Calculated properties

Q: What does r2SCAN meta-GGA give for P21/c-phase ZrO₂ with 3.12% of cation sites La, 3.12% of cation sites Sc and 1.56% of O sites vacant to compensate charge (stress-free, Zr₃₀LaScO₆₃ SQS supercell, one configuration) (remark: not checked against measurements)?
A: The average ion-clamped dielectric constant ε_∞ is 4.82.

Task: estimate the DFT (PBEsol) result for Eu-doped polar orthorhombic HfO₂ (Pca2₁) with Eu on 18.8% of cation sites and charge-compensating vacancies on 4.69% of O sites (stress-free, Hf₂₆Eu₆O₆₁ SQS supercell, one configuration) (remark: not checked against measurements; the polar phase is strongly distorted; a more distorted form of the stress-free polar phase is lower).
Answer: average ion-clamped dielectric constant ε_∞ 4.96

Task: estimate the r2SCAN+rVV10 result for Ca-doped polar orthorhombic Hf₀.₇₅Zr₀.₂₅O₂ (Pca2₁) with Ca on 3.12% of cation sites and charge-compensating vacancies on 1.56% of O sites (stress-free, Hf₂₃Zr₈CaO₆₃ SQS supercell, one configuration) (remark: not checked against measurements).
Answer: average ion-clamped dielectric constant ε_∞ 4.75

Q: What does DFT-LDA give for the polar Pca2₁ phase of Hf₀.₅Zr₀.₅O₂ with 12.5 cat.% Al and 6.25 cat.% Mo (stress-free, Hf₁₃Zr₁₃Al₄Mo₂O₆₄ SQS supercell, one configuration) (remark: not checked against measurements)?
A: The average ion-clamped dielectric constant ε_∞ is 5.43.

Task: estimate the r2SCAN+rVV10 result for tin-doped tetragonal-phase Hf₀.₅Zr₀.₅O₂ (P42/nmc), doping level 6.25% of cation sites (film constrained in plane to the (111) net of the polar phase, biaxially strained by +2%, own lowest-energy orientation, alloy modeled by one Hf₁₅Zr₁₅Sn₂O₆₄ SQS) (remark: not checked against measurements; the tetragonal cell is distorted, and is tetragonal only on average).
Answer: average ion-clamped dielectric constant ε_∞ 4.83

Q: What does HSE06 hybrid DFT give for silicon-doped tetragonal-phase Hf₀.₂₅Zr₀.₇₅O₂ (P42/nmc), doping level 3.12% of cation sites (stress-free, Zr₂₄Hf₇SiO₆₄ SQS supercell, one configuration) (remark: not checked against measurements)?
A: The average ion-clamped dielectric constant ε_∞ is 4.63.

Q: What does DFT-LDA give for (Ca, Ta) co-doped monoclinic Hf₀.₅Zr₀.₅O₂ (P21/c) with 3.12% Ca and 6.25% Ta on the cation sites (stress-free, Zr₁₅Hf₁₄Ta₂CaO₆₄ SQS supercell, one configuration) (remark: not checked against measurements)?
A: The average ion-clamped dielectric constant ε_∞ is 5.18.

Q: What does DFT (PBEsol) give for tetragonal (P42/nmc) HfO2 with Ba on 6.25% of the cation sites and Nb on 12.5% of the cation sites (stress-free, one quasi-random Hf26Nb4Ba2O64 cell) (remark: not checked against measurements; the tetragonal cell is distorted, and is tetragonal only on average; the cell is held, and may deform if free)?
A: The average ion-clamped dielectric constant ε_∞ is 5.22.

Task: estimate the DFT-LDA result for (Ga, V) co-doped monoclinic ZrO₂ (P21/c) with 9.38% Ga and 9.38% V on the cation sites (stress-free, Zr₂₆Ga₃V₃O₆₄ SQS supercell, one configuration) (remark: not checked against measurements).
Answer: average ion-clamped dielectric constant ε_∞ 5.57

Task: estimate the HSE06 hybrid DFT result for tetragonal (P42/nmc) ZrO2 with La on 6.25% of the cation sites and Cl on 3.12% of the anion sites (stress-free, one quasi-random Zr30La2O62Cl2 cell) (remark: not checked against measurements; the tetragonal cell is distorted, and is tetragonal only on average).
Answer: average ion-clamped dielectric constant ε_∞ 4.66

Q: What does r2SCAN meta-GGA give for P42/nmc tetragonal HfO₂ containing 6.25% aluminum and 3.12% tungsten on the metal sites (stress-free, Hf₂₉Al₂WO₆₄ SQS supercell, one configuration) (remark: not checked against measurements; the tetragonal cell is distorted, and is tetragonal only on average)?
A: The average ion-clamped dielectric constant ε_∞ is 4.63.

Q: What does DFT-LDA give for polar orthorhombic (Pca21) Hf0.5Zr0.5O2 with Al on 6.25% of the cation sites and Cl on 3.12% of the anion sites (stress-free, one quasi-random Hf15Zr15Al2O62Cl2 cell) (remark: not checked against measurements)?
A: The average ion-clamped dielectric constant ε_∞ is 5.25.

Q: What does DFT-LDA give for the polar Pca2₁ phase of Hf₀.₅Zr₀.₅O₂ with 6.25 cat.% La and 3.12 cat.% W (stress-free, Zr₁₅Hf₁₄La₂WO₆₄ SQS supercell, one configuration) (remark: not checked against measurements)?
A: The average ion-clamped dielectric constant ε_∞ is 5.40.

Task: estimate the DFT (PBEsol) result for Gd,Si-codoped t-Hf₀.₅Zr₀.₅O₂ (P42/nmc) with 6.25% Gd and 3.12% Si on the cation sublattice and 1.56% of O sites vacant for charge compensation (stress-free, Zr₁₅Hf₁₄Gd₂SiO₆₃ SQS supercell, one configuration) (remark: not checked against measurements).
Answer: average ion-clamped dielectric constant ε_∞ 5.26

Q: What does DFT (PBEsol) give for P42/nmc tetragonal ZrO₂, Nd on 6.25% of cation sites, compensating O vacancies on 1.56% of O sites (film constrained in plane to the (111) net of the polar phase, biaxially strained by +2%, own lowest-energy orientation, alloy modeled by one Zr₃₀Nd₂O₆₃ SQS) (remark: not checked against measurements; the tetragonal cell is distorted, and is tetragonal only on average)?
A: The average ion-clamped dielectric constant ε_∞ is 5.42.

Task: estimate the r2SCAN meta-GGA result for tetragonal (P42/nmc) ZrO2 with C on 3.12% of the anion sites and compensating vacancies on 3.12% of the O sites (stress-free, Zr32C2O60 cell) (remark: not checked against measurements).
Answer: average ion-clamped dielectric constant ε_∞ 5.36

Task: estimate the DFT (PBEsol) result for K-doped polar orthorhombic Hf₀.₅Zr₀.₅O₂ (Pca2₁) with K on 6.25% of cation sites and charge-compensating vacancies on 4.69% of O sites (stress-free, Hf₁₅Zr₁₅K₂O₆₁ SQS supercell, one configuration) (remark: not checked against measurements; a more distorted form of the stress-free polar phase is lower).
Answer: average ion-clamped dielectric constant ε_∞ 5.14

Task: estimate the r2SCAN meta-GGA result for Tm-doped polar orthorhombic ZrO₂ (Pca2₁) with Tm on 6.25% of cation sites and charge-compensating vacancies on 1.56% of O sites (stress-free, Zr₃₀Tm₂O₆₃ SQS supercell, one configuration) (remark: not checked against measurements).
Answer: average ion-clamped dielectric constant ε_∞ 4.95

Task: estimate the r2SCAN meta-GGA result for tetragonal (P42/nmc) HfO2 with Y on 6.25% of the cation sites and Mo on 3.12% of the cation sites (stress-free, one quasi-random Hf29Y2MoO64 cell) (remark: not checked against measurements; the tetragonal cell is distorted, and is tetragonal only on average; the cell is held, and may deform if free).
Answer: average ion-clamped dielectric constant ε_∞ 4.75

Task: estimate the r2SCAN meta-GGA result for P42/nmc tetragonal ZrO₂, Tb on 18.8% of cation sites, compensating O vacancies on 4.69% of O sites (stress-free, Zr₂₆Tb₆O₆₁ SQS supercell, one configuration) (remark: not checked against measurements; the tetragonal cell is distorted, and is tetragonal only on average; nearer to cubic than to tetragonal).
Answer: average ion-clamped dielectric constant ε_∞ 4.87

Task: estimate the r2SCAN meta-GGA result for P21/c-phase Hf₀.₅Zr₀.₅O₂ with 6.25% of cation sites Al, 3.12% of cation sites Ti and 1.56% of O sites vacant to compensate charge (stress-free, Zr₁₅Hf₁₄Al₂TiO₆₃ SQS supercell, one configuration) (remark: not checked against measurements).
Answer: average ion-clamped dielectric constant ε_∞ 4.63

Task: estimate the DFT-LDA result for anion-site S-doped P21/c monoclinic Hf₀.₅Zr₀.₅O₂ at 1.56% of anion sites (stress-free, Hf₁₆Zr₁₆O₆₃S SQS supercell, one configuration) (remark: not checked against measurements).
Answer: average ion-clamped dielectric constant ε_∞ 5.29

Q: What does r2SCAN meta-GGA give for tetragonal (P42/nmc) Hf0.5Zr0.5O2 with Sr on 3.12% of the cation sites, compensating vacancies on 1.56% of the O sites and uncompensated vacancies on 1.56% of the O sites (stress-free, one quasi-random Zr16Hf15SrO62 cell) (remark: not checked against measurements; the tetragonal cell is distorted, and is tetragonal only on average)?
A: The average ion-clamped dielectric constant ε_∞ is 5.06.

Task: estimate the r2SCAN meta-GGA result for ferroelectric orthorhombic ZrO₂ (space group Pca21) with 3.12% of the anion sites occupied by N and 3.12% by Cl (variable-cell relaxation to zero stress, Zr₃₂O₆₀N₂Cl₂ supercell) (remark: not checked against measurements).
Answer: average ion-clamped dielectric constant ε_∞ 5.19

Q: What does DFT-LDA give for 6.25 cat% La-doped t-HfO₂ (P42/nmc) with charge-compensating vacancies on 1.56% of the oxygen sites and dopants filling, one after another, neighboring cation layers normal to the polar-phase b axis (variable-cell relaxation to zero stress, Hf₃₀La₂O₆₃ supercell) (remark: not checked against measurements; the tetragonal cell is distorted, and is tetragonal only on average)?
A: The average ion-clamped dielectric constant ε_∞ is 5.17.

Task: estimate the DFT-LDA result for the polar Pca2₁ phase of ZrO₂ with 12.5 cat.% La and 6.25 cat.% W (stress-free, Zr₂₆La₄W₂O₆₄ SQS supercell, one configuration) (remark: not checked against measurements).
Answer: average ion-clamped dielectric constant ε_∞ 5.55

Q: What does DFT-LDA give for (La, V) co-doped monoclinic HfO₂ (P21/c) with 6.25% La and 6.25% V on the cation sites (stress-free, Hf₂₈La₂V₂O₆₄ SQS supercell, one configuration) (remark: not checked against measurements)?
A: The average ion-clamped dielectric constant ε_∞ is 5.28.

Q: What does r2SCAN meta-GGA give for polar orthorhombic (Pca21) Hf0.5Zr0.5O2 with La on 6.25% of the cation sites, Gd on 6.25% of the cation sites and compensating vacancies on 3.12% of the O sites (stress-free, one quasi-random Hf14Zr14La2Gd2O62 cell) (remark: not checked against measurements)?
A: The average ion-clamped dielectric constant ε_∞ is 4.75.

Task: estimate the DFT-LDA result for Ca-doped polar orthorhombic Hf₀.₂₅Zr₀.₇₅O₂ (Pca2₁) with Ca on 6.25% of cation sites and charge-compensating vacancies on 3.12% of O sites (stress-free, Zr₂₃Hf₇Ca₂O₆₂ SQS supercell, one configuration) (remark: not checked against measurements).
Answer: average ion-clamped dielectric constant ε_∞ 5.26

Q: What does r2SCAN+rVV10 give for P42/nmc tetragonal Hf₀.₅Zr₀.₅O₂ containing 9.38% scandium and 9.38% phosphorus on the metal sites (stress-free, Hf₁₃Zr₁₃Sc₃P₃O₆₄ SQS supercell, one configuration) (remark: not checked against measurements; the tetragonal cell is distorted, and is tetragonal only on average; the cell is held, and may deform if free)?
A: The average ion-clamped dielectric constant ε_∞ is 4.66.

Q: What does HSE06 hybrid DFT give for P21/c-phase ZrO₂ with 6.25% of cation sites La, 6.25% of cation sites Sc and 3.12% of O sites vacant to compensate charge (stress-free, Zr₂₈La₂Sc₂O₆₂ SQS supercell, one configuration) (remark: not checked against measurements)?
A: The average ion-clamped dielectric constant ε_∞ is 4.42.